First-principles data

Calculations on Ba2Bi2O5 (space group P21/c) with HSE06 yield a theoretical Eg^dir of 2.95 eV. Calculations on Hg3SbO4(BO3) (space group Pna21) with r2SCAN yield a total magnetic moment per atom of 0.00 μ_B/atom. With r²SCAN+U, we obtain for ScMoO3 (space group R-3) a total magnetic moment per atom of 0.00 μ_B/atom. With the study of adsorption in HSE06 (starting from r²SCAN's structures), we obtain for the (10-110) surface of Ti4NbC3N2 (space group R-3m) a Cl adsorption energy (HSE06) of -1.088 eV. Calculations on Bi3AlO6 (space group Cmc21) with r²SCAN+rVV10 yield a volume per atom of 14.5 Å3/atom. Calculations on Cd5Te4Se (space group P3m1) with HSE06+D3 yield a total magnetic moment per atom of 0.00 μ_B/atom. Calculations on Hf15MoO32 (space group P1) with r2SCAN (remark: the magnetic order is undecided) yield a total magnetic moment per atom of 0.04 μ_B/atom. With r²SCAN+U, we obtain for Li4Ni3V2Sb3O16 (space group Cm) a theoretical band-gap energy of 0.78 eV. With r2SCAN, we obtain for SnP4O12 (space group Pbcn) a ρ of 3.02 g cm⁻³, an energy above the convex hull of competing phases of 19 meV atom⁻¹ and an energy of cohesion of 5.16 eV atom⁻¹. Calculations on Cr3GeN (space group P-421m) with PBEsol yield a K0 of 236 GPa. Calculations on the (001) surface of CoNiSi (space group Pnma) with r2SCAN yield a surface energy γ of 2.23 J m-2. With PBEsol, we obtain for RuSb (space group Pnma) a ρ of 10.20 g cm⁻³, an energy above the convex hull of competing phases of 73 meV atom⁻¹ and a N(EF) of 1.10 per eV per atom. With r2SCAN, we obtain for the CsHg2Bi(110) surface (space group Pnma) a workfunction of 3.02 eV. With r2SCAN, we obtain for the (101) surface of BaPt4As6 (space group C2/c) (remark: may be polar) a surface energy γ of 1.22 J m-2. Calculations on Mn3Ga9Si (space group P63/mmc) with r2SCAN yield a total magnetic moment per atom of 0.00 μ_B/atom. Calculations on Sc on Pa's site in Li3PaS4 (space group P2/c) with the study of a defect (r²SCAN, against HSE06's band edges, with one trapped carrier's self-interaction removed) yield a ΔHf of the defect at EF = E_VBM + Eg/2 in its most favorable growth limit of 0.77 eV. Calculations on the (0001) surface of LiNi2S2 (space group P-3m1) with BEEF-vdW, on RPBE's structures yield a Cl adsorption energy (BEEF-vdW) of -1.69 eV. Calculations on the SiCCl3F3(110) surface (space group P21/c) with r2SCAN yield a surface energy γ of 0.02 J m-2. Calculations on MgO (space group F-43m) with r²SCAN+rVV10 yield a total magnetic moment per atom of 0.00 μ_B/atom. With r²SCAN+rVV10, we obtain for the K2Si(02-21) surface (space group R-3m) a surface energy γ of 0.28 J m-2. With r²SCAN+rVV10, we obtain for FeNb4Se8 (space group P63/mmc) a ρ of 6.64 g cm⁻³, an energy above the convex hull of competing phases of -11 meV atom⁻¹, an energy of cohesion of 5.09 eV atom⁻¹ and a N(EF) of 0.35 per eV per atom. Calculations on calcite-type GaBO3 with r2SCAN yield a theoretical band-gap energy of 4.95 eV. With r2SCAN, we obtain for VSe2I2 (space group C2/m) an interlayer sliding barrier of 0.28 meV/Å^2 and an interlayer sliding barrier (at the harder gap if there are two) of 0.28 meV/Å^2. With r2SCAN, we obtain for HfPd4Au4 (space group I4/mmm) a volume per atom of 16.5 Å3/atom. With r²SCAN+rVV10, we obtain for K2P2S6 (space group Immm) a shear modulus G of 7 GPa and a Young's modulus of elasticity of 19 GPa. Calculations on the (121) surface of ErVO3 (space group Pnma) with r²SCAN+U yield an adsorption energy E_ads of NH3 on a surface metal or metalloid cation of -1.39 eV. With r2SCAN, we obtain for the ScSi(010) surface (space group Pnma) a surface energy γ of 1.42 J m-2. With r2SCAN, we obtain for La2Sn2O7 (space group P21/c) a ρ of 6.26 g cm⁻³, an energy above the convex hull of competing phases of 196 meV atom⁻¹ and an energy of cohesion of 5.73 eV atom⁻¹. With r2SCAN, we obtain for AlNbO4 (space group P-421m) a K0 of 230 GPa. With r²SCAN+rVV10, we obtain for Sc4C3 (space group Pm-3m) (remark: the magnetic order is undecided) a maximum local magnetic moment of 0.04 Bohr magnetons, a saturation magnetization of 0.07 T and a magnitude of the spin polarization at the Fermi level of 32 %. With HSE06, we obtain for Zn3Al2Se6 (space group C2) a theoretical Eg^dir of 2.86 eV. With the study of adsorption in HSE06+D4 (starting from r²SCAN's structures), we obtain for the Ir2ZrSi(110) surface (space group Pnma) a hydrogen adsorption energy E_ads at the HSE06-D4 level of -1.054 eV.